{"compound": "AgCuAl2Te4", "space_group": "I-4", "method": "r²SCAN+SOC", "valence split off energy [eV]": 0.52, "valence spin splitting [meV]": 5, "valence spin splitting coefficient α [eV Å]": 0.23, "conduction spin splitting [meV]": 0.00}
{"compound": "NbWB", "space_group": "Cmcm", "method": "r²SCAN", "elastic constant (C11) [GPa]": 512, "elastic constant (C12) [GPa]": 174, "elastic constant (C13) [GPa]": 175, "elastic constant (C22) [GPa]": 551, "elastic constant (C23) [GPa]": 164, "elastic constant (C33) [GPa]": 544}
{"compound": "Li2YNpCl8", "space_group": "P2/m", "method": "HSE", "computed band gap [eV]": 3.17}
{"compound": "Mo2PdPt3", "space_group": "Pmm2", "method": "r²SCAN", "states at the Fermi level per eV per atom of its element (Mo 4d)": 1.01, "states at the Fermi level per eV per atom of its element (Pd 4d)": 0.34, "states at the Fermi level per eV per atom of its element (Pt 5d)": 0.34}
{"compound": "Sc5Rh4Cu", "space_group": "P4/mmm", "method": "r²SCAN", "states at the Fermi level per eV per atom of its element (Sc 3d)": 0.33, "states at the Fermi level per eV per atom of its element (Rh 4d)": 0.18, "states at the Fermi level per eV per atom of its element (Cu 3d)": 0.12}
{"compound": "BaEuZn2O2Se2", "space_group": "P3m1", "method": "r²SCAN", "electrons per atom (filled shells, Zn 3d)": 9.9, "band centre from the Fermi level (filled shells, Zn 3d) [eV]": -8.74, "electrons per atom (filled shells, O 2p)": 5.1, "band centre from the Fermi level (filled shells, O 2p) [eV]": -4.67, "electrons per atom (filled shells, Se 4p)": 5.1, "band centre from the Fermi level (filled shells, Se 4p) [eV]": -4.88}
{"compound": "SmCoSi3", "space_group": "I4mm", "method": "r²SCAN", "states at the Fermi level [per eV per atom]": 0.32}
{"compound": "YbZnF4", "space_group": "P21/c", "method": "HSE", "sizes of the largest moments within atomic spheres (Yb) [μB]": 0.50}